First-principles data

- reaction Al(CH3CH(CH2)CH3)(iPr-amd)* → Al(CH3CH(CH2)CH3)* + iPr-amd* on Al-terminated NiAl(100), iPr-amd: N,N'-diisopropylacetamidinate: optB88-vdW//rev-vdW-DF2 (remark: the same calculation in rev-vdW-DF2 missed its lab check; DFT didn't follow the whole path) activation energy from the adsorbed reactant 0.98 eV
- reaction Al(iPr-amd)I* → AlI* + iPr-amd* on Al-terminated Ni2Al3(10-11), iPr-amd: N,N'-diisopropylacetamidinate: RPBE//rev-vdW-DF2 activation energy from the adsorbed reactant 1.28 eV
- reaction Cu(hfac)(cod)* → Cu(CF3C(O)CC(CF3)O)(cod)* + H* on Al-terminated θ-CuAl2(001) precovered with 3.8 C2H5 per nm², 1.83 nm² cell, cod: 1,5-cyclooctadiene, hfac: hexafluoroacetylacetonate: rev-vdW-DF2 (remark: this method missed its lab check on clean surfaces' barriers; the layer rearranges into a higher form than its reference, and a lower one may exist; an adsorbed state may be short-lived; it may split as it lands; the surface itself rearranges) activation energy from the adsorbed reactant 2.37 eV
- Ir(100): cyclo[C(CH2CH2)CHCHCHCH]* → cyclo[C(CH2CH)CHCHCHCH]* + H*: optB88-vdW//rev-vdW-DF2 (remark: the same calculation in rev-vdW-DF2 missed its lab check) activation energy from the adsorbed reactant 0.22 eV
- loss of one H atom from adsorbed CH3CH2OH to the Mo(110) surface, leaving CH3CHOH* and H*, at an iodine precoverage of 5.3 atoms per nm², supercell area of 1.12 nm²: rev-vdW-DF2 (remark: this method missed its lab check on clean surfaces' barriers; the layer rearranges into a higher form than its reference, and a lower one may exist; the barrier may be too high, as the path starts above the reactants' lowest state) activation energy from the adsorbed reactant 1.11 eV, reverse activation barrier from the separately adsorbed products 0.75 eV
- elementary step SiH3N(CH3)2* → N(CH3)2* + SiH3* on the Si-terminated tetragonal MoSi2(112) slab bearing 8.1 CO species per nm², supercell area of 1.24 nm²: rev-vdW-DF2 (remark: this method missed its lab check on clean surfaces' barriers; the surface itself rearranges; the layer rearranges into a lower form than its reference; the layer has a lower arrangement that the search missed; counts from the reactant's rearranged layer; the top may be too high, as its layer is in a higher form than the reactant's; may include a further rebuilding of the surface) activation energy from the adsorbed reactant 2.33 eV
- Ti(CH3)Cl3* dissociation to Ti(CH2)Cl3* and H* on C54-phase TiSi2(131) with mixed Si/Ti termination (indexed with a < b < c): RPBE//rev-vdW-DF2 (remark: a lower path, on which other bonds change too, may exist; it probably has a faster way to split) activation energy from the adsorbed reactant 1.38 eV, E_TS − E(gas-phase reactant) -0.11 eV
- the reaction NiCl2* → NiCl* + Cl* on Si-terminated NiSi2(111) precovered with 15.6 Ni per nm², 1.15 nm² cell: r2SCAN+rVV10//rev-vdW-DF2 (remark: the same calculation in rev-vdW-DF2 missed its lab check on clean surfaces' barriers) activation energy from the adsorbed reactant 0.44 eV, reverse activation barrier from the separately adsorbed products 0.03 eV, E_TS − E(gas-phase reactant) -3.06 eV
- the reaction CH3CH(CH3)OH* → CH3C(CH3)OH* + H* on Ru(0001) precovered with 5.9 Cl per nm², 1.02 nm² cell: rev-vdW-DF2 (remark: this method missed its lab check on clean surfaces' barriers; the barrier may be too high, as the path starts above the reactants' lowest state; the barrier may be too low, as DFT didn't follow the whole path) activation energy from the adsorbed reactant 1.46 eV, E_TS − E(gas-phase reactant) 0.49 eV
- SiCl4(ads) → SiCl3(ads) + Cl(ads) over Cl-precovered (6.9 per nm²) Ni/Si-terminated NiSi(111), supercell area of 1.16 nm²: r2SCAN+rVV10//rev-vdW-DF2 (remark: the same calculation in rev-vdW-DF2 missed its lab check on clean surfaces' barriers; the saddle has no imaginary mode on a rigid slab; the saddle is mainly another motion than the bond's breaking) activation energy from the adsorbed reactant 2.23 eV, E_TS − E(gas-phase reactant) 1.83 eV, transition-state energy relative to that on the clean surface, both referenced to the gas phase 1.66 eV
- CH3CH2CH2CH2(ads) → CH3CH2CH2CH(ads) + H(ads) on RuAl(110) with mixed Al/Ru termination: optB88-vdW//rev-vdW-DF2 (remark: the same calculation in rev-vdW-DF2 missed its lab check) activation energy from the adsorbed reactant 0.26 eV
- reaction Hf(HN(CH3)2)(NH2)(Cp)* → Hf(NH2)(Cp)* + HN(CH3)2* on Hf/N-terminated HfN(100): RPBE//rev-vdW-DF2 (remark: the top lies below the separated reactants or products) activation energy from the adsorbed reactant -0.09 eV
- cleavage of CH3CHO* into CH3CO* and H* on Al/Cu-terminated η2-CuAl(001) (setting with b shortest and a longest): RPBE//rev-vdW-DF2 activation energy from the adsorbed reactant 0.70 eV, E_TS − E(gas-phase reactant) -0.52 eV
- decomposition of surface-bound CH3C(CH2)CH3 to surface-bound CH3C(CH)CH3 and hydrogen adatom on Ni(111): RPBE//rev-vdW-DF2 (remark: the reactant is unbound in this method, so this means little) activation energy from the adsorbed reactant 0.65 eV
- the reaction Si2H6* → SiH3SiH2* + H* on Si-terminated IrSi(011) (axes b < a < c) precovered with 2.5 CH2CHCH2 per nm², 1.57 nm² cell: optB88-vdW//rev-vdW-DF2 (remark: the same calculation in rev-vdW-DF2 missed its lab check on clean surfaces' barriers; it may split as it lands; the saddle has no imaginary mode on a rigid slab; the saddle is mainly another motion than the bond's breaking) activation energy from the adsorbed reactant 0.17 eV
- CH3F* → CH3* + F* on the Si-terminated Mo5Si3(110) surface: RPBE//rev-vdW-DF2 (remark: a structure isn't fully relaxed; the reactant is unbound in this method, so this means little) activation energy from the adsorbed reactant 0.87 eV
- CoSi2(110), Co/Si-terminated: SiH2SiH2* → 2 SiH2*: r2SCAN+rVV10//rev-vdW-DF2 (remark: the same calculation in rev-vdW-DF2 missed its lab check; the saddle has no imaginary mode on a rigid slab; the barrier may be far too high, as the path may not begin at the reactant's lowest pose) activation energy from the adsorbed reactant 1.15 eV
- AlH2(acac)* → AlH(acac)* + H* on the Co(0001) surface, acac: acetylacetonate: RPBE//rev-vdW-DF2 (remark: the reactant is unbound in this method, so this means little) activation energy from the adsorbed reactant 0.01 eV
- SiH2I2* dissociation to SiH2I* + I* on the (110) face of Si-terminated Mo3Si carrying 3.7 PF3 per nm², supercell area of 1.35 nm²: r2SCAN+rVV10//rev-vdW-DF2 (remark: the same calculation in rev-vdW-DF2 missed its lab check on clean surfaces' barriers; the layer rearranges into a higher form than its reference, and a lower one may exist; only an estimate, as no saddle converged) activation energy from the adsorbed reactant 0.07 eV, reverse activation barrier from the separately adsorbed products 0.77 eV, E_TS − E(gas-phase reactant) -0.90 eV, transition-state energy relative to that on the clean surface, both referenced to the gas phase 0.92 eV
- reaction C2H5* → C2H4* + H* on Al-terminated Al3Ta(110) precovered with 4.3 C2H5 per nm², supercell area of 1.4 nm²: r2SCAN+rVV10//rev-vdW-DF2 (remark: the same calculation in rev-vdW-DF2 missed its lab check on clean surfaces' barriers) activation energy from the adsorbed reactant 1.13 eV, reverse activation barrier from the separately adsorbed products 0.73 eV
- the reaction AlH(CH3)2* → Al(CH3)2* + H* on Al/Sc-terminated Al3Sc(111) precovered with 8.6 CH3 per nm², 1.16 nm² cell: r2SCAN+rVV10//rev-vdW-DF2 (remark: the same calculation in rev-vdW-DF2 missed its lab check on clean surfaces' barriers) activation energy from the adsorbed reactant 0.89 eV, reverse activation barrier from the separately adsorbed products 0.93 eV, E_TS − E(gas-phase reactant) 0.29 eV
- elementary step SiHCl3* → SiCl3* + H* on CoSi(100) (Co/Si termination) precovered with 1.9 ethylcyclopentadienyl (EtCp) per nm², supercell area of 1.56 nm²: rev-vdW-DF2 (remark: this method missed its lab check on clean surfaces' barriers; it may split as it lands) activation energy from the adsorbed reactant 0.45 eV
- the reaction cyclo[C(CH3)CH2CH2CH2CH2]* → cyclo[C(CH3)CH2CH2CH2CH]* + H* on Al-terminated D023-ZrAl3(110): optB88-vdW//rev-vdW-DF2 (remark: the same calculation in rev-vdW-DF2 missed its lab check) activation energy from the adsorbed reactant 1.14 eV
- reaction AlH(CH3)2* → Al(CH3)2* + H* on Al-terminated γ-TiAl(110) precovered with 7.3 I per nm², supercell area of 1.37 nm²: optB88-vdW//rev-vdW-DF2 (remark: the same calculation in rev-vdW-DF2 missed its lab check on clean surfaces' barriers; the surface itself rearranges; the layer rearranges into a lower form than its reference; an adsorbed state may be short-lived; the layer has a lower arrangement that the search missed; counts from the reactant's rearranged layer; the search may have missed a lower arrangement of the layer; may include a further rebuilding of the surface; the barrier may be too low, as DFT didn't follow the whole path) activation energy from the adsorbed reactant 0.39 eV, reverse activation barrier from the separately adsorbed products 1.11 eV